## Ag2Sn in I4/mmm, (100) surface, 5.5 Å film
HISS+SOC results
work function: 4.0 eV